Computed values

With harmonic transition-state theory on rev-vdW-DF2, we obtain for *MoH(CO)₃ → *Mo(CO)₃ + *H over Mo(110) (remark: this method missed its lab check on barriers) a log10(k_1/s⁻¹), forward step, T = 200 °C of 10.4, a log10(k_1/s⁻¹), forward step, T = 300 °C of 10.9, a log10(k_1/s⁻¹), forward step, T = 400 °C of 11.3 and a log10 k_b (s⁻¹ per site, unit coverages) at 300 °C of 6.8.
With B3LYP-D4/C-PCM, we obtain for the intermediate in the aqueous cleavage of the Ge-Si bond of GeH(GeH3)2-SiH3 (a cluster model of SiGe) by water (3 further explicit waters, in pure water, direct path with no adduct; at this point: with the bond broken and a new group on the center) a Ge-Si bond distance (bond to the leaving group) of 4.904 angstrom, a germanium–oxygen distance in the new bond of 1.927 angstrom and an angle of the new bond relative to the bond to the leaving group of 74 degrees.
Calculations on one Ca atom on defect-free freestanding single-layer 1T-HfSe₂ (where it lands) with r2SCAN+rVV10 (remark: the spin state depends on the k-mesh) yield a Ca magnetic moment (Hirshfeld) of 0.02 μ_B and a net spin magnetization of 2 μ_B.
Calculations on the aqueous Si-Si bond oxidation reaction Si(SiH₃)(OH)₂-SiH₃ + H₂SO₅ (cluster model of silicon) (3 further explicit waters, etchant at 1 mol/L, its parts already together, one-step oxidation) with ωB97M-V/SMD//B3LYP-D4 (remark: this method missed its lab check; B3LYP-D4 and ωB97M-V disagree, so the saddle may be misplaced) yield a gas-phase electronic term ΔE‡_gas of the Gibbs energy of activation at 25 °C of 13.1 kJ/mol, a continuum solvation term of the activation Gibbs energy ΔG‡ at 25 °C of 54.8 kJ/mol, a zero-point energy contribution to the Gibbs free energy of activation at 25 °C of 3.2 kJ/mol, a thermal enthalpy part of the Gibbs energy barrier at 25 °C of -0.6 kJ/mol and a −TΔS‡ at 25 °C of 55.3 kJ/mol.
With optB88-vdW//rev-vdW-DF2, we obtain for NH₃(ads) → NH₂(ads) + H(ads) on TiN(100) with mixed N/Ti termination (remark: not checked against measurements) a Δ_rE for separately adsorbed species of 0.64 eV.
With ωB97X-D3(BJ), we obtain for gaseous HfMe4 (name: tetramethylhafnium) a zero-point energy of 3.692 eV.
With HSE, we obtain for the point defect Au_Si in 4H-silicon carbide (on the 2b site with 4 C neighbours at a mean 1.89 Å) a minimum stable charge q_min of -3 e.
Calculations on an H atom (neighbours In at 1.75 Å (which has 5 O), In at 1.88 Å (5 O); nearest O at 2.46 and 2.61 Å) at interstitial H (charge -1; as H on metal; nearest metals In at 1.8 Å, In at 1.9 Å, Ga at 2.8 Å, In at 3.4 Å and Ga at 3.5 Å) in amorphous In-Ga-Zn oxide (In:Ga:Zn = 2:1:1) with r²SCAN (remark: such values missed their lab check, which had only other elements; a learned potential made the glass; usually not the lowest form at this charge) yield a quadrupolar coupling C_Q(²H) of 0.079 MHz and a η (EFG) of 0.23.
Calculations on the etch step (*Si)SiF3 + F2(g) → *SiF + SiF4(g) (F2 breaking the last Si-Si back bond; once the site has reacted with 2 HF) on Si(111), with one H on each top Si atom (1.15 nm² cell) with RPBE//r2SCAN+rVV10 (remark: not checked against measurements) yield a reaction energy at infinite separation of both reactants and products of -7.90 eV.
With rev-vdW-DF2, we obtain for dissociation of adsorbed CH₃OH into CH₃O* and H* on Si-terminated C54 TiSi₂(111) an O-H separation at the saddle point for the dissociating bond of 1.30 angstrom, a rigid-slab imaginary frequency at the first-order saddle point, given as a positive number of 1277 1/cm, a Q_ads^TS (Bader, net) of -0.54 e and a change in forward activation energy on including zero-point energy of -0.20 eV.
Calculations on the ligand transfer F* + AlH(CH3)2 → H* + AlF(CH3)2, which hands H to a top Hf atom (originally bonded to 5 F and 1 O) on amorphous HfO2 with 6.7 F per nm² (1.19 nm² cell) with r2SCAN+rVV10 (remark: one patch of a glass that a learned potential made; the surface is metastable, as it has a lower form) yield a new hydrogen–hafnium bond length in the product of 1.82 angstrom.
With r2SCAN+rVV10, we obtain for the reaction SiMe3(OMe) → SiMe3* + OMe* (SiMe3(OMe) = methoxytrimethylsilane) on bare (0001) face of ruthenium (1.01 nm² cell) (remark: not checked against measurements) a ΔE_rxn (separated reactants → adsorbed products, surface annealed) of -1.36 eV.
With scalar-relativistic r2SCAN, we obtain for an isolated pair of neutral F and Au atoms (lowest electronic state found, positive if the Au end is positive) a dipole moment μ at an interatomic distance of 1.2 Å of -1.14 D, a dipole moment μ at an interatomic distance of 1.3 Å of -0.20 D, a dipole moment μ at an interatomic distance of 1.4 Å of 0.64 D, a dipole moment μ at an interatomic distance of 1.5 Å of 1.40 D, a dipole moment μ at an interatomic distance of 1.6 Å of 2.06 D and a dipole moment μ at an interatomic distance of 1.8 Å of 3.17 D.
With RPBE//r2SCAN+rVV10, we obtain for the reaction H(g) + Cl* → HCl(g) (abstraction by a radical) at a surface Ge atom next to Si on Si(001)-(2×1)-Cl surface (2.36 nm² cell) (remark: not checked against measurements) an adsorption energy prior to reaction, negative for binding of 0.07 eV, an E_rxn (separated products vs. separated reactants) of -1.25 eV, an E(adsorbed products) − E(separated reactants), before desorption of -1.18 eV and a desorption energy of the gas-phase product of -0.06 eV.
With PBE0-D3(BJ)/SMD//B3LYP-D4, we obtain for the aqueous reaction with reactants HF and SiH₂(OH)(SiH₂SiH₃) and products SiH₂F(OH) and Si₂H₆ (undissociated molecules at 1 mol/L in pure water, no explicit solvent) (remark: checked against only a few measurements; the continuum hydrates HF too weakly) a free-energy change ΔG from reactants to products at 25 °C of -125.5 kJ/mol.
With r2SCAN with semicore states, we obtain for an O atom (bonded to 2 In and 1 Zn at 1.92 to 2.06 Å) in amorphous In-Ga-Zn oxide (In:Ga:Zn = 1:3:2) (defect-free, quenched sample 4) (remark: such values missed their lab check; a learned potential made the glass) a nuclear quadrupole coupling constant C_Q of ¹⁷O of 6.18 MHz.
With ωB97M-V//ωB97X-D3(BJ), we obtain for the gas-phase dissociative ionization e⁻ + B(NMe2)2 → B(NMe2)⁺ + NMe2 + 2 e⁻ (remark: not checked against measurements) a thermodynamic threshold energy at 0 K of 11.58 eV.
Calculations on an N atom (bonded to 2 C and Ti; one of 4 alike) of gaseous tetrakis(dimethylamido)titanium (Ti(NMe2)4) (isolated molecule) with RPBE ΔSCF on r2SCAN+rVV10 geometries yield a binding energy E_b of the nitrogen 1s level with respect to the vacuum level on a scale anchored to one measured peak of 402.77 eV and a N 1s XPS peak shift in binding energy, referenced to N with 3 bonded H neighbours in NH₃ vapour of -2.75 eV.
Calculations on an isolated pair of neutral S and Br atoms (lowest electronic state found, positive if the Br end is positive) with scalar-relativistic r2SCAN yield a dipole moment μ at an interatomic distance of 0.5 Å of 0.48 D, a dipole moment μ at an interatomic distance of 0.6 Å of 1.08 D, a dipole moment μ at an interatomic distance of 0.7 Å of 1.49 D, a dipole moment μ at an interatomic distance of 0.8 Å of 1.59 D, a dipole moment μ at an interatomic distance of 0.9 Å of 1.20 D and a dipole moment μ at an interatomic distance of 1 Å of 1.02 D.
With rev-vdW-DF2//r2SCAN+rVV10, we obtain for the reaction HfCp(NMe2)3 → C11H22HfN3* + H* (by C-H scission; HfCp(NMe2)3 = (cyclopentadienyl)tris(dimethylamido)hafnium) at a full inhibitor layer of 3-hexyne (bound by hexyne → C6H9* + ½ H2; 2.7 per nm²) on bare (111) face of copper (1.48 nm² cell) (remark: not checked against measurements; an unconfirmed saddle; the inhibitors move aside, over an unknown barrier) a transition-state energy relative to the separated reactants of 1.04 eV, an activation barrier from the adsorbed state of 1.76 eV and a transition-state energy difference between the inhibited and uninhibited surfaces (inhibited − uninhibited, each at its best site) of 1.38 eV.
Calculations on the gas-phase dissociative ionization e⁻ + SnCpMe3 → SnMe3 + Cp⁺ + 2 e⁻ with B2GP-PLYP-D3(BJ)//ωB97X-D3(BJ) (remark: not checked against measurements) yield a thermodynamic threshold energy at 0 K of 10.75 eV.
Calculations on an O atom (bonded to 3 In and 1 Ga; 3.07 Å from the defect) at interstitial H (charge +1; as a hydroxyl; nearest metals Zn at 2.4 Å, In at 2.6 Å, Ga at 2.6 Å, In at 2.8 Å and In at 2.9 Å) in amorphous InGaZnO₄ quenched at 270 K/ps with r²SCAN (remark: not checked against measurements; a learned potential made the glass; without the cell's charged background, about 0.2 eV higher per unit of positive charge; with the core hole its sign may differ) yield a ΔE_B(O 1s, initial state) with respect to the pristine-film O average of 0.02 eV and an initial-state oxygen 1s core-electron binding energy minus that of the same atom without the defect of 0.00 eV.
With r2SCAN ΔSCF, we obtain for an In atom (neighbours O at 2.03, 2.06, 2.06 and 2.11 Å; nearest metal Zn at 3.15 Å; 2.37 Å from the defect) at an O vacancy (charge +2; the missing O was bonded to 3 In and 1 Ga; nearest metals In at 2.2 Å, In at 2.4 Å, Ga at 2.6 Å, In at 2.8 Å and In at 3.8 Å) in amorphous multicomponent oxide with In, Ga and Zn cations in a mole ratio of 4:1:1 (remark: not checked against measurements; a learned potential made the glass; without the cell's charged background, about 0.2 eV higher per unit of positive charge) an In 3d BE shift vs. mean In BE of the defect-free film of 0.81 eV.
Calculations on (001)-oriented polar orthorhombic Hf₀.₅Zr₀.₅O₂ (space group Pca2_1) between short-circuited (110)-oriented nickel electrodes (8 cation planes thick, ordered alloy, fcc Ni strained to fit the film, abrupt single-domain model, polarization counted from cubic fluorite, at the interface that the polarization points toward) with r2SCAN+rVV10 (remark: not checked against measurements; the film reconstructed here) yield an interfacial separation (outermost film cations to first electrode plane) of 2.19 angstrom, an out-of-plane buckling of the electrode's atomic layer adjacent to the film of 0.19 angstrom, a Q_Bader/A of the electrode's nearer half of -1.50 e/nm², a mean magnetic moment in the electrode's first plane of 0.60 μB, a Bader atomic charge averaged over the film's outermost O atoms of -1.27 e and a largest outward offset of the film's O from its terminal cation layer of 0.61 angstrom.